First-principles data

At the PBEsol level, the (100) surface of GdPt2Ge2 (P4/nmm) (4.3 Å film) shows a spin polarization around the Fermi energy of -18.41 % and a largest single-site spin moment (m_max) of 6.899 Bohr magnetons.
According to PBEsol, W2S5O (I4/mmm, #139) has a volume of 22.7 Å^3/atom.
According to r2SCAN-L, silicon-site arsenic (site 2 of 2) in Ca2AgSi3 (Fmmm, #69) (1 in every 12 substituted) (remark: doubtful: it includes the strain energy of another functional's geometry) has a substitution energy of -0.21 eV.
At the SG4 level, Ti2V3Cu (R-3m, #166) shows an electronic density of states near the Fermi level (within about 0.4 eV) of 1.218 states/eV per atom.
According to HSE06, BaYF5 (C2/c, #15) has an a-axis length of 4.424 Å, a lattice parameter b of 16.22 Å and a lattice constant c of 5.909 Å.
At the HSE06 level, a slab model of the (100) surface of TaGa2Al (~11 Å slab cut parallel to the {110} planes of the tetragonal parent structure) shows a work function of 4.30 eV.
According to HSE06, FrNa2LiCu2P2 (C2/m, #12) has a formation energy per atom of -0.41 eV/atom.
According to PBEsol, pyrite-type iridium oxide (remark: doubtful: the average over energy may be far from the value at the Fermi level itself, and can even change the other way) has an electronic density of states near the Fermi level (within about 0.4 eV) of 0.614 states/eV per atom.
At the MACE-MPA-0 (machine-learned potential) level, Sr6Pt2Pd(10-11) surface (P-31m, #162) (t_film = 14.1 Å) shows a surface energy per unit area of 0.38 J m⁻².
At the r2SCAN+D3(BJ) level, Sb12P2Se14Te7 (P1) (middle pair) shows a shortest P–P distance of 5.103 Å.
According to TPSS, a neutral xenon interstitial defect in Ti3TaC2 (R-3m, #166) (24-atom supercell, elemental reference states) (remark: doubtful: it includes the strain energy of another functional's geometry) has a formation energy of 9.12 eV.
According to PBEsol, a neutral missing hafnium atom in HfIr4Al3 (P4/mmm, #123) (32-atom supercell, elemental reference states) has a formation energy of 3.75 eV.
According to MACE-MPA-0 (machine-learned potential), germanium-site beryllium in chalcopyrite zinc germanium phosphide (1 in every 10 substituted) has a substitution energy of -0.35 eV.
At the PET-OMat-S (machine-learned potential) level, a neutral zinc-on-aluminum antisite defect in Mg3ZnAl3Ge2 (P31m, #157) (27-atom supercell, elemental reference states) shows a formation energy of -0.13 eV.
According to rMS-RPBEl, the (100) surface of GeSiC2 (Ama2) (5.3 Å film) has an E_vac − E_CBM of 4.42 eV.
At the PBEsol level, the (100) surface of MnFe3Co (Imm2) (4.8 Å film) (remark: doubtful: the cells may differ in a second way, such as a distortion that only some of them made, so their differences needn't come from the stated change) shows an average nearest-neighbor distance of 2.360 Å, a slab thickness between the outermost nuclei of 4.431 Å and a min. internuclear distance of 2.303 Å.
At the HISS level, the (100) surface of BaPt2Ga2 (P4/nmm) (6.7 Å film) (remark: doubtful: it includes the strain energy of another functional's geometry) shows a surface energy per unit area of 0.76 J m⁻².
At the r2SCAN level, beta-Co2As2O7 (C2/m) (remark: doubtful) shows a directional harmonic mean hole mass ⟨1/m_h*⟩⁻¹ of 4.713 mₑ.
At the PBEsol+D3 level, lanthanum-site strontium (site 1 of 2) in cubic lanthanum oxide (Ia-3, #206) (1 in every 16 substituted) (remark: doubtful) shows a net μ_spin per cell of 0.434 Bohr magnetons and a largest single-site spin moment (m_max) of 0.043 Bohr magnetons.
At the HSE06 level, bismuth-site titanium in AgBiSTe (P4/nmm, #129) (1 in every 8 substituted) shows a net μ_spin per cell of 0.947 Bohr magnetons and a largest single-site spin moment (m_max) of 0.889 Bohr magnetons.
According to PBEsol, Zn4SeTe2S (Cm) has a directional harmonic mean hole mass ⟨1/m_h*⟩⁻¹ of 0.251 mₑ, a Voigt–Reuss–Hill shear modulus of 26.13 GPa, a VRH-averaged elastic modulus E of 68.24 GPa, a maximum zone-centre phonon frequency ω_max of the modelled cell of 284.8 cm^-1, an energy relative to the composition-weighted average of Zn4SeTe3 and Zn4SeS3 in their Cm forms of 30.96 meV/atom and a Hill-averaged Poisson ratio of 0.306.
At the r2SCAN+rVV10 level, Y2CoPdC (P4/mmm) shows an electronic density of states near the Fermi level (within about 0.4 eV) of 0.455 states/eV per atom.
According to r2SCAN, NbCo3NiAg (R3m, #160) has an electronic density of states near the Fermi level (within about 0.4 eV) of 0.807 states/eV per atom, a spin polarization around the Fermi energy of -36.36 % and a largest single-site spin moment (m_max) of 1.659 Bohr magnetons.
According to vdW-DF3-opt1, Ta2Nb2Pt5 (Immm, #71) (remark: doubtful: it includes the strain energy of another functional's geometry) has an energy relative to the composition-weighted average of Ta4Pt5 and Nb4Pt5 in their I4/mmm forms of -1.929 meV/atom.